r²SCAN+D3(BJ)+SOC gives TiPt2Ga in Pmmn a DOS within ~0.4 eV of EF of 0.527 states/eV per atom.